DFT results

PBEsol gives a sheet of SnPtSe2S2 (+4.5% biaxial strain in its plane) a frequency of the lowest Γ-point optical mode (negative values denote imaginary frequencies) of 84.71 cm^-1.